Computed values

We ran r2SCAN with HSE06 band edges on TiNi on 4H-SiC(0001) (remark: this method failed its lab check) and found that its electron barrier is 1.19 eV and its hole barrier is 1.95 eV.
We ran r2SCAN with HSE06 band edges on ZrSi on N-terminated diamond(001) (remark: this method failed its lab check) and found that its electron barrier is 3.78 eV and its hole barrier is 1.51 eV.
When the CdZnTe₂(001)/PtSn₄ interface is calculated with r2SCAN with HSE06 band edges (remark: this method failed its lab check), the electron barrier is 0.55 eV and the hole barrier is 0.93 eV.
When P63/mmc NiSb(10-10) on F-43m AlSb(110) is calculated with r2SCAN+rVV10 with HSE06 band edges (remark: this method failed a lab check: a barrier's change between two metals on one substrate), the electron barrier is 1.03 eV and the hole barrier is 0.52 eV.